DFT results

Crystal, Symmetry, Functional, Conduction-band effective mass [m_0]
trigonal Zn3MgS3Te, "P3m1, no. 156", DFT (PBEsol), 0.16